Simulation summary

When an O atom (of a hydroxyl; neighbours In at 2.09 Å (which has 7 O), In at 2.19 Å (6 O), In at 2.36 Å (6 O); H at 1.006 Å; 1.01 Å from the defect) at interstitial H (charge +1; as a hydroxyl; nearest metals In at 2.3 Å, In at 2.5 Å, In at 2.8 Å, In at 2.8 Å and In at 2.8 Å) in amorphous In-Ga-O with In:Ga = 2:1 (broadening = 1 eV, energy calibrated to expt. ZnO peak) is calculated with LAK with a full core hole on r²SCAN geometries (remark: such values missed their lab check; a learned potential made the glass), the O K-edge XANES onset energy at σ = 0.25 Mb is 533.30 eV, the normalized first moment of the O K-edge XAS spectrum over 528–548 eV is 539.82 eV, the 1st peak energy in O K-XANES (of 3 peaks) is 534.7 eV, the O K-edge absorption peak energy (2nd of 3 peaks) is 539.1 eV and the O K-edge XANES peak position (peak 3 of 3) is 540.8 eV.
When the mean spectrum of 8 random O atoms in a-InGaZnO (In:Ga:Zn = 1:2:1) (no defects, quench #8, broadening = 1 eV, energy calibrated to expt. ZnO peak) is calculated with r²SCAN with half a core hole (remark: such values missed their lab check; a learned potential made the glass), the O K-edge XANES onset energy at σ = 0.25 Mb is 532.21 eV, the normalized first moment of the O K-edge XAS spectrum over 528–548 eV is 538.97 eV and the energy of the sole O K-edge XANES peak is 535.1 eV.
We ran r²SCAN with half a core hole on an O atom (of a hydroxyl; neighbours In at 2.19 Å (which has 6 O), In at 2.32 Å (6 O), In at 2.43 Å (7 O); H at 0.976 Å; 0.98 Å from the defect) at interstitial H (charge +1; as a hydroxyl; nearest metals In at 2.4 Å, In at 2.7 Å, In at 2.7 Å, In at 2.8 Å and In at 2.8 Å) in amorphous In2O3 (1 eV broadening, energy scale calibrated to ZnO's measured peak) (remark: such values missed their lab check; a learned potential made the glass) and found that its O K-edge XANES onset energy at σ = 0.25 Mb is 533.06 eV, its normalized first moment of the O K-edge XAS spectrum over 528–548 eV is 539.76 eV, its 1st peak energy in O K-XANES (of 4 peaks) is 534.8 eV, its O K-edge absorption peak energy (2nd of 4 peaks) is 536.7 eV, its O K-edge XANES peak position (peak 3 of 4) is 539.0 eV and its O K-edge XAS peak position (4th of 4 peaks) is 545.8 eV.
When an O atom (neighbours Zn at 1.86 Å (which has 3 O), Zn at 1.95 Å (4 O), Zn at 2.14 Å (4 O), In at 2.17 Å (5 O); 2.46 Å from the defect) at an O vacancy (charge +2; the missing O was bonded to 1 In and 3 Zn; nearest metals Zn at 2.0 Å, Zn at 2.2 Å, Zn at 2.5 Å, In at 2.6 Å and In at 3.3 Å) in amorphous In-Zn-O with In:Zn = 1:5 (broadening = 1 eV, energy calibrated to expt. ZnO peak) is calculated with r²SCAN with half a core hole (remark: such values missed their lab check; a learned potential made the glass), the O K-edge XANES onset energy at σ = 0.25 Mb is 531.49 eV, the normalized first moment of the O K-edge XAS spectrum over 528–548 eV is 538.75 eV, the 1st peak energy in O K-XANES (of 2 peaks) is 533.1 eV and the O K-edge absorption peak energy (2nd of 2 peaks) is 538.2 eV.
When an O atom (neighbours Ga at 1.85 Å (which has 4 O), Ga at 1.87 Å (4 O), Zn at 1.89 Å (4 O); 3.71 Å from the defect) at an O vacancy (charge 0; the missing O was bonded to 2 Ga and 1 Zn; nearest metals Zn at 1.5 Å, Ga at 1.8 Å, Ga at 2.1 Å, Zn at 3.1 Å and Zn at 3.3 Å) in a-InGaZnO (In:Ga:Zn = 1:1:2) (broadening = 1 eV, energy calibrated to expt. ZnO peak) is calculated with r²SCAN with a full core hole (remark: such values missed their lab check; a learned potential made the glass; includes a lasting rearrangement of the glass), the O K-edge XANES onset energy at σ = 0.25 Mb is 532.70 eV, the normalized first moment of the O K-edge XAS spectrum over 528–548 eV is 538.95 eV, the 1st peak energy in O K-XANES (of 3 peaks) is 537.3 eV, the O K-edge absorption peak energy (2nd of 3 peaks) is 543.4 eV and the O K-edge XANES peak position (peak 3 of 3) is 545.3 eV.
We ran r²SCAN with a full core hole on an O atom (of a hydroxyl; neighbours Ga at 1.92 Å (which has 5 O), In at 2.08 Å (5 O); H at 0.980 Å; 0.98 Å from the defect) at interstitial H (charge +1; as a hydroxyl; nearest metals Zn at 2.3 Å, Ga at 2.5 Å, In at 2.6 Å, In at 3.4 Å and In at 3.4 Å) in amorphous In-Ga-Zn oxide (In:Ga:Zn = 4:1:1) (1 eV broadening, energy scale calibrated to ZnO's measured peak) (remark: such values missed their lab check; a learned potential made the glass; includes a lasting rearrangement of the glass) and found that its O K-edge XANES onset energy at σ = 0.25 Mb is 533.39 eV, its normalized first moment of the O K-edge XAS spectrum over 528–548 eV is 539.50 eV and its energy of the sole O K-edge XANES peak is 536.9 eV.
When an O atom (of a hydroxyl; neighbours In at 2.15 Å (which has 6 O), In at 2.24 Å (6 O), In at 2.39 Å (5 O); H at 0.981 Å; 0.98 Å from the defect) at interstitial H (charge +1; as a hydroxyl; nearest metals Ga at 2.6 Å, In at 2.6 Å, Ga at 2.7 Å, In at 2.8 Å and In at 3.0 Å) in a-InGaZnO (In:Ga:Zn = 2:3:1) (broadening = 1 eV, energy calibrated to expt. ZnO peak) is calculated with r²SCAN with half a core hole (remark: such values missed their lab check; a learned potential made the glass), the O K-edge XANES onset energy at σ = 0.25 Mb is 533.23 eV, the normalized first moment of the O K-edge XAS spectrum over 528–548 eV is 539.92 eV, the 1st peak energy in O K-XANES (of 2 peaks) is 534.8 eV and the O K-edge absorption peak energy (2nd of 2 peaks) is 539.3 eV.
When an O atom (neighbours In at 2.08 Å (which has 5 O), In at 2.12 Å (6 O), In at 2.15 Å (6 O), In at 2.18 Å (6 O)) in a-InGaZnO (In:Ga:Zn = 3:2:1) (no defects, quench #8, broadening = 1 eV, energy calibrated to expt. ZnO peak) is calculated with r²SCAN with half a core hole (remark: such values missed their lab check; a learned potential made the glass), the O K-edge XANES onset energy at σ = 0.25 Mb is 531.84 eV, the normalized first moment of the O K-edge XAS spectrum over 528–548 eV is 538.90 eV, the 1st peak energy in O K-XANES (of 2 peaks) is 533.7 eV and the O K-edge absorption peak energy (2nd of 2 peaks) is 537.4 eV.
We ran LAK with a full core hole on r²SCAN geometries on an O atom (neighbours Zn at 2.06 Å (which has 4 O), Zn at 2.17 Å (5 O), In at 2.22 Å (6 O), In at 2.29 Å (6 O), In at 2.29 Å (6 O)) in amorphous In-Zn-O with In:Zn = 1:1 (no defects, quench #6, broadening = 1 eV, energy calibrated to expt. ZnO peak) (remark: such values missed their lab check; a learned potential made the glass) and found that its O K-edge XANES onset energy at σ = 0.25 Mb is 532.17 eV, its normalized first moment of the O K-edge XAS spectrum over 528–548 eV is 538.06 eV, its 1st peak energy in O K-XANES (of 2 peaks) is 533.9 eV and its O K-edge absorption peak energy (2nd of 2 peaks) is 539.4 eV.
When an O atom (neighbours Ga at 1.96 Å (which has 6 O), Ga at 1.98 Å (5 O), In at 2.18 Å (6 O), In at 2.26 Å (5 O)) in amorphous In-Ga-O with In:Ga = 1:2 (no defects, quench #1, broadening = 1 eV, energy calibrated to expt. ZnO peak) is calculated with r²SCAN with half a core hole (remark: such values missed their lab check; a learned potential made the glass), the O K-edge XANES onset energy at σ = 0.25 Mb is 532.33 eV, the normalized first moment of the O K-edge XAS spectrum over 528–548 eV is 539.14 eV, the 1st peak energy in O K-XANES (of 3 peaks) is 533.8 eV, the O K-edge absorption peak energy (2nd of 3 peaks) is 536.3 eV and the O K-edge XANES peak position (peak 3 of 3) is 540.4 eV.
We ran r²SCAN with half a core hole on an O atom (neighbours Ga at 1.95 Å (which has 5 O), Zn at 2.02 Å (5 O), Zn at 2.04 Å (4 O), In at 2.25 Å (5 O)) in InGaZnO4 quenched into the amorphous state at 270 K ps⁻¹ (no defects, quench #5, broadening = 1 eV, energy calibrated to expt. ZnO peak) (remark: such values missed their lab check; a learned potential made the glass) and found that its O K-edge XANES onset energy at σ = 0.25 Mb is 531.72 eV, its normalized first moment of the O K-edge XAS spectrum over 528–548 eV is 538.96 eV, its 1st peak energy in O K-XANES (of 3 peaks) is 534.1 eV, its O K-edge absorption peak energy (2nd of 3 peaks) is 538.9 eV and its O K-edge XANES peak position (peak 3 of 3) is 541.6 eV.
We ran LAK with a full core hole on r²SCAN geometries on an O atom (of a hydroxyl; neighbours Zn at 1.92 Å (which has 4 O), Zn at 2.03 Å (5 O), Zn at 2.15 Å (4 O); H at 0.973 Å; 0.97 Å from the defect) at interstitial H (charge +1; as a hydroxyl; nearest metals Zn at 2.4 Å, Zn at 2.5 Å, Zn at 2.7 Å, Zn at 2.8 Å and Ga at 3.1 Å) in amorphous In-Ga-Zn oxide (In:Ga:Zn = 3:1:2) (1 eV broadening, energy scale calibrated to ZnO's measured peak) (remark: such values missed their lab check; a learned potential made the glass) and found that its O K-edge XANES onset energy at σ = 0.25 Mb is 534.17 eV, its normalized first moment of the O K-edge XAS spectrum over 528–548 eV is 539.31 eV, its 1st peak energy in O K-XANES (of 2 peaks) is 536.9 eV and its O K-edge absorption peak energy (2nd of 2 peaks) is 541.0 eV.
When the O atom (of those within 4 Å) whose 1s level changes most at an O vacancy (charge 0) in a-InGaZnO (In:Ga:Zn = 10:1:1) is calculated with r²SCAN with a full core hole (remark: such values missed their lab check; a learned potential made the glass; some sites may ionize in a larger cell; some sites aren't minima in HSE06; some sites include a lasting rearrangement of the glass), the O K-edge XAS onset energy averaged over 26 sites (at a cross section of 0.25 Mb, broadened by 1 eV, aligned to the experimental ZnO peak) is 531.29 eV, the O K-edge XANES onset energy (minimum across 26 sites, 0.25 Mb cross-section criterion, 1 eV broadening, energy scale aligned with the measured ZnO peak) is 530.70 eV, the photon energy at which the O K-edge absorption cross-section rises to 0.25 Mb (highest of 26 sites, 1 eV broadening, calibrated on the experimental ZnO peak) is 532.14 eV, the 1σ spread in the O K-edge onset energy across 26 sites is 0.33 eV, the average O K-edge XAS onset for the 4 atoms with 2 In and 1 Ga nearest neighbors (σ_abs = 0.25 Mb, 1 eV broadening, calibrated against the measured peak of ZnO) is 531.52 eV and the mean O K-edge absorption onset over the 6 sites bonded to 3 In (cross-section threshold 0.25 Mb, 1 eV broadening, calibrated to the measured ZnO peak) is 531.02 eV.
When an O atom (neighbours Ga at 1.89 Å (which has 4 O), Ga at 1.96 Å (4 O), Ga at 1.98 Å (4 O), Zn at 2.19 Å (4 O); 3.83 Å from the defect) at an O vacancy (charge +2; the missing O was bonded to 3 Ga; nearest metals Ga at 2.4 Å, Ga at 2.8 Å, Ga at 2.9 Å, Ga at 3.2 Å and Ga at 3.3 Å) in a-InGaZnO (In:Ga:Zn = 1:4:1) (broadening = 1 eV, energy calibrated to expt. ZnO peak) is calculated with r²SCAN with half a core hole (remark: such values missed their lab check; a learned potential made the glass; includes a lasting rearrangement of the glass), the O K-edge XANES onset energy at σ = 0.25 Mb is 533.34 eV, the normalized first moment of the O K-edge XAS spectrum over 528–548 eV is 538.86 eV, the 1st peak energy in O K-XANES (of 3 peaks) is 535.7 eV, the O K-edge absorption peak energy (2nd of 3 peaks) is 538.4 eV and the O K-edge XANES peak position (peak 3 of 3) is 545.5 eV.
We ran r²SCAN with a full core hole on an O atom (neighbours In at 2.07 Å (which has 5 O), In at 2.09 Å (6 O), In at 2.09 Å (6 O)) in amorphous In-Ga-O with In:Ga = 1:1 (no defects, quench #8, broadening = 1 eV, energy calibrated to expt. ZnO peak) (remark: such values missed their lab check; a learned potential made the glass) and found that its O K-edge XANES onset energy at σ = 0.25 Mb is 531.39 eV, its normalized first moment of the O K-edge XAS spectrum over 528–548 eV is 538.38 eV, its 1st peak energy in O K-XANES (of 3 peaks) is 533.0 eV, its O K-edge absorption peak energy (2nd of 3 peaks) is 535.3 eV and its O K-edge XANES peak position (peak 3 of 3) is 538.4 eV.
When an O atom (neighbours Zn at 1.88 Å (which has 3 O), In at 2.07 Å (5 O), In at 2.15 Å (5 O), Zn at 2.22 Å (5 O)) in amorphous In-Ga-Zn oxide (In:Ga:Zn = 2:1:3) (defect-free, quenched sample 3, 1 eV broadening, energy scale calibrated to ZnO's measured peak) is calculated with r²SCAN with a full core hole (remark: such values missed their lab check; a learned potential made the glass), the O K-edge XANES onset energy at σ = 0.25 Mb is 531.87 eV, the normalized first moment of the O K-edge XAS spectrum over 528–548 eV is 538.61 eV, the 1st peak energy in O K-XANES (of 2 peaks) is 533.4 eV and the O K-edge absorption peak energy (2nd of 2 peaks) is 542.8 eV.
When an O atom (neighbours Zn at 2.03 Å (which has 4 O), Zn at 2.10 Å (5 O), In at 2.10 Å (5 O), In at 2.10 Å (6 O)) in amorphous In-Zn-O with In:Zn = 2:1 (no defects, quench #1, broadening = 1 eV, energy calibrated to expt. ZnO peak) is calculated with LAK with a full core hole on r²SCAN geometries (remark: such values missed their lab check; a learned potential made the glass), the O K-edge XANES onset energy at σ = 0.25 Mb is 531.19 eV, the normalized first moment of the O K-edge XAS spectrum over 528–548 eV is 538.67 eV, the 1st peak energy in O K-XANES (of 4 peaks) is 533.1 eV, the O K-edge absorption peak energy (2nd of 4 peaks) is 537.9 eV, the O K-edge XANES peak position (peak 3 of 4) is 541.2 eV and the O K-edge XAS peak position (4th of 4 peaks) is 544.1 eV.
We ran LAK with a full core hole on r²SCAN geometries on an O atom (neighbours Ga at 1.81 Å (which has 4 O), Ga at 1.86 Å (5 O), Ga at 2.08 Å (4 O); 2.18 Å from the defect) at an O vacancy (charge 0; the missing O was bonded to 3 Ga; nearest metals Ga at 1.4 Å, Ga at 1.7 Å, Ga at 2.3 Å, Ga at 3.0 Å and Ga at 3.6 Å) in amorphous Ga2O3 (broadening = 1 eV, energy calibrated to expt. ZnO peak) (remark: such values missed their lab check; a learned potential made the glass) and found that its O K-edge XANES onset energy at σ = 0.25 Mb is 531.92 eV, its normalized first moment of the O K-edge XAS spectrum over 528–548 eV is 538.81 eV, its 1st peak energy in O K-XANES (of 3 peaks) is 535.2 eV, its O K-edge absorption peak energy (2nd of 3 peaks) is 538.7 eV and its O K-edge XANES peak position (peak 3 of 3) is 545.6 eV.
When an O atom (neighbours Zn at 1.89 Å (which has 3 O), Zn at 1.91 Å (3 O), Zn at 1.95 Å (4 O), Zn at 2.13 Å (4 O); 2.73 Å from the defect) at an O vacancy (charge +2; the missing O was bonded to 1 Ga and 2 Zn; nearest metals Ga at 2.3 Å, Zn at 2.4 Å, Zn at 2.9 Å, Ga at 2.9 Å and Ga at 3.1 Å) in amorphous Ga-Zn-O with Ga:Zn = 1:1 (broadening = 1 eV, energy calibrated to expt. ZnO peak) is calculated with r²SCAN with a full core hole (remark: such values missed their lab check; a learned potential made the glass), the O K-edge XANES onset energy at σ = 0.25 Mb is 531.99 eV, the normalized first moment of the O K-edge XAS spectrum over 528–548 eV is 538.64 eV, the 1st peak energy in O K-XANES (of 2 peaks) is 533.3 eV and the O K-edge absorption peak energy (2nd of 2 peaks) is 536.7 eV.
When an O atom (neighbours Ga at 1.83 Å (which has 4 O), Ga at 1.89 Å (4 O), In at 2.25 Å (6 O)) in a-InGaZnO (In:Ga:Zn = 1:3:6) (no defects, quench #5, broadening = 1 eV, energy calibrated to expt. ZnO peak) is calculated with r²SCAN with a full core hole (remark: such values missed their lab check; a learned potential made the glass), the O K-edge XANES onset energy at σ = 0.25 Mb is 532.52 eV, the normalized first moment of the O K-edge XAS spectrum over 528–548 eV is 538.54 eV, the 1st peak energy in O K-XANES (of 2 peaks) is 534.3 eV and the O K-edge absorption peak energy (2nd of 2 peaks) is 545.5 eV.
When an O atom (of a hydroxyl; neighbours In at 2.18 Å (which has 6 O), In at 2.21 Å (6 O), In at 2.44 Å (6 O); H at 0.994 Å; 0.99 Å from the defect) at interstitial H (charge +1; as a hydroxyl; nearest metals Zn at 2.2 Å, In at 2.4 Å, In at 2.6 Å, Ga at 2.6 Å and In at 2.9 Å) in amorphous In-Ga-Zn oxide (In:Ga:Zn = 3:1:1) (1 eV broadening, energy scale calibrated to ZnO's measured peak) is calculated with LAK with a full core hole on r²SCAN geometries (remark: such values missed their lab check; a learned potential made the glass), the O K-edge XANES onset energy at σ = 0.25 Mb is 533.28 eV, the normalized first moment of the O K-edge XAS spectrum over 528–548 eV is 539.48 eV, the 1st peak energy in O K-XANES (of 3 peaks) is 534.8 eV, the O K-edge absorption peak energy (2nd of 3 peaks) is 539.0 eV and the O K-edge XANES peak position (peak 3 of 3) is 546.2 eV.
When an O atom (neighbours Ga at 1.84 Å (which has 4 O), Zn at 1.88 Å (4 O), Zn at 1.91 Å (4 O)) in amorphous Ga-Zn-O with Ga:Zn = 1:5 (no defects, quench #4, broadening = 1 eV, energy calibrated to expt. ZnO peak) is calculated with r²SCAN with a full core hole (remark: such values missed their lab check; a learned potential made the glass), the O K-edge XANES onset energy at σ = 0.25 Mb is 532.21 eV, the normalized first moment of the O K-edge XAS spectrum over 528–548 eV is 538.70 eV, the 1st peak energy in O K-XANES (of 2 peaks) is 534.1 eV and the O K-edge absorption peak energy (2nd of 2 peaks) is 536.7 eV.
When an O atom (neighbours Ga at 1.81 Å (which has 4 O), Zn at 2.01 Å (3 O), In at 2.43 Å (6 O), In at 2.51 Å (6 O); 3.15 Å from the defect) at an O vacancy (charge 0; the missing O was bonded to 3 In and 1 Zn; nearest metals In at 1.7 Å, Zn at 1.8 Å, In at 2.1 Å, In at 2.6 Å and Zn at 3.5 Å) in amorphous In-Ga-Zn oxide (In:Ga:Zn = 2:1:2) (1 eV broadening, energy scale calibrated to ZnO's measured peak) is calculated with LAK with a full core hole on r²SCAN geometries (remark: such values missed their lab check; a learned potential made the glass), the O K-edge XANES onset energy at σ = 0.25 Mb is 531.78 eV, the normalized first moment of the O K-edge XAS spectrum over 528–548 eV is 538.20 eV, the 1st peak energy in O K-XANES (of 2 peaks) is 533.4 eV and the O K-edge absorption peak energy (2nd of 2 peaks) is 539.0 eV.
When an O atom (neighbours Zn at 1.88 Å (which has 3 O), Zn at 1.95 Å (5 O), Zn at 2.03 Å (4 O), In at 2.18 Å (5 O)) in amorphous In-Ga-Zn oxide (In:Ga:Zn = 5:1:6) (defect-free, quenched sample 5, 1 eV broadening, energy scale calibrated to ZnO's measured peak) is calculated with LAK with a full core hole on r²SCAN geometries (remark: such values missed their lab check; a learned potential made the glass), the O K-edge XANES onset energy at σ = 0.25 Mb is 531.39 eV, the normalized first moment of the O K-edge XAS spectrum over 528–548 eV is 538.80 eV, the 1st peak energy in O K-XANES (of 5 peaks) is 532.4 eV, the O K-edge absorption peak energy (2nd of 5 peaks) is 536.4 eV, the O K-edge XANES peak position (peak 3 of 5) is 538.7 eV and the O K-edge XAS peak position (4th of 5 peaks) is 542.7 eV.
We ran r²SCAN with a full core hole on an O atom (neighbours Zn at 1.92 Å (which has 3 O), Zn at 1.93 Å (4 O), Zn at 1.97 Å (4 O), Zn at 2.13 Å (5 O); 3.31 Å from the defect) at an O vacancy (charge +2; the missing O was bonded to 1 In and 3 Zn; nearest metals Zn at 2.3 Å, In at 2.4 Å, Zn at 2.8 Å, Zn at 2.9 Å and Zn at 3.0 Å) in amorphous In-Zn-O with In:Zn = 1:2 (broadening = 1 eV, energy calibrated to expt. ZnO peak) (remark: such values missed their lab check; a learned potential made the glass) and found that its O K-edge XANES onset energy at σ = 0.25 Mb is 531.83 eV, its normalized first moment of the O K-edge XAS spectrum over 528–548 eV is 538.54 eV, its 1st peak energy in O K-XANES (of 3 peaks) is 535.5 eV, its O K-edge absorption peak energy (2nd of 3 peaks) is 538.8 eV and its O K-edge XANES peak position (peak 3 of 3) is 544.6 eV.
When an O atom (neighbours Ga at 1.83 Å (which has 4 O), Ga at 1.84 Å (4 O), In at 2.19 Å (6 O)) in amorphous In-Ga-O with In:Ga = 1:5 (no defects, quench #6, broadening = 1 eV, energy calibrated to expt. ZnO peak) is calculated with r²SCAN with a full core hole (remark: such values missed their lab check; a learned potential made the glass), the O K-edge XANES onset energy at σ = 0.25 Mb is 532.56 eV, the normalized first moment of the O K-edge XAS spectrum over 528–548 eV is 538.61 eV, the 1st peak energy in O K-XANES (of 3 peaks) is 534.6 eV, the O K-edge absorption peak energy (2nd of 3 peaks) is 537.3 eV and the O K-edge XANES peak position (peak 3 of 3) is 545.5 eV.
We ran r²SCAN with half a core hole on an O atom (neighbours In at 2.08 Å (which has 5 O), In at 2.14 Å (6 O), In at 2.21 Å (6 O), In at 2.30 Å (6 O)) in amorphous In-Zn-O with In:Zn = 5:1 (no defects, quench #5, broadening = 1 eV, energy calibrated to expt. ZnO peak) (remark: such values missed their lab check; a learned potential made the glass) and found that its O K-edge XANES onset energy at σ = 0.25 Mb is 531.87 eV, its normalized first moment of the O K-edge XAS spectrum over 528–548 eV is 538.44 eV, its 1st peak energy in O K-XANES (of 2 peaks) is 534.1 eV and its O K-edge absorption peak energy (2nd of 2 peaks) is 540.1 eV.
When an O atom (neighbours Ga at 1.83 Å (which has 4 O), Ga at 1.83 Å (4 O), Zn at 1.92 Å (4 O)) in a-InGaZnO (In:Ga:Zn = 1:3:2) (no defects, quench #8, broadening = 1 eV, energy calibrated to expt. ZnO peak) is calculated with LAK with a full core hole on r²SCAN geometries (remark: such values missed their lab check; a learned potential made the glass), the O K-edge XANES onset energy at σ = 0.25 Mb is 532.96 eV, the normalized first moment of the O K-edge XAS spectrum over 528–548 eV is 538.60 eV, the 1st peak energy in O K-XANES (of 2 peaks) is 536.8 eV and the O K-edge absorption peak energy (2nd of 2 peaks) is 545.2 eV.
When an O atom (neighbours Ga at 1.87 Å (which has 4 O), Zn at 2.00 Å (4 O), Zn at 2.07 Å (4 O), Zn at 2.15 Å (4 O); 3.15 Å from the defect) at an O vacancy (charge +2; the missing O was bonded to 1 In, 1 Ga and 2 Zn; nearest metals Zn at 2.6 Å, In at 2.6 Å, Ga at 2.7 Å, Zn at 2.8 Å and Ga at 3.2 Å) in amorphous In-Ga-Zn oxide (In:Ga:Zn = 1:1:4) (1 eV broadening, energy scale calibrated to ZnO's measured peak) is calculated with r²SCAN with a full core hole (remark: such values missed their lab check; a learned potential made the glass), the O K-edge XANES onset energy at σ = 0.25 Mb is 532.30 eV, the normalized first moment of the O K-edge XAS spectrum over 528–548 eV is 538.35 eV, the 1st peak energy in O K-XANES (of 3 peaks) is 533.8 eV, the O K-edge absorption peak energy (2nd of 3 peaks) is 536.5 eV and the O K-edge XANES peak position (peak 3 of 3) is 544.3 eV.
We ran r²SCAN with half a core hole on the mean spectrum of 8 random O atoms in a-InGaZnO (In:Ga:Zn = 2:1:1) (no defects, quench #7, broadening = 1 eV, energy calibrated to expt. ZnO peak) (remark: such values missed their lab check; a learned potential made the glass) and found that its O K-edge XANES onset energy at σ = 0.25 Mb is 531.76 eV, its normalized first moment of the O K-edge XAS spectrum over 528–548 eV is 538.69 eV and its energy of the sole O K-edge XANES peak is 538.1 eV.
When an O atom (neighbours Ga at 1.83 Å (which has 4 O), Zn at 1.84 Å (4 O), Zn at 1.94 Å (5 O)) in amorphous Ga-Zn-O with Ga:Zn = 1:2 (no defects, quench #3, broadening = 1 eV, energy calibrated to expt. ZnO peak) is calculated with r²SCAN with half a core hole (remark: such values missed their lab check; a learned potential made the glass), the O K-edge XANES onset energy at σ = 0.25 Mb is 531.95 eV, the normalized first moment of the O K-edge XAS spectrum over 528–548 eV is 539.16 eV, the 1st peak energy in O K-XANES (of 2 peaks) is 537.2 eV and the O K-edge absorption peak energy (2nd of 2 peaks) is 542.0 eV.
We ran r²SCAN with half a core hole on an O atom (neighbours Zn at 2.02 Å (which has 4 O), Zn at 2.03 Å (4 O), In at 2.20 Å (5 O), In at 2.24 Å (6 O)) in amorphous In-Zn-O with In:Zn = 1:3 (no defects, quench #6, broadening = 1 eV, energy calibrated to expt. ZnO peak) (remark: such values missed their lab check; a learned potential made the glass) and found that its O K-edge XANES onset energy at σ = 0.25 Mb is 531.27 eV, its normalized first moment of the O K-edge XAS spectrum over 528–548 eV is 538.43 eV, its 1st peak energy in O K-XANES (of 4 peaks) is 533.3 eV, its O K-edge absorption peak energy (2nd of 4 peaks) is 536.1 eV, its O K-edge XANES peak position (peak 3 of 4) is 539.0 eV and its O K-edge XAS peak position (4th of 4 peaks) is 544.4 eV.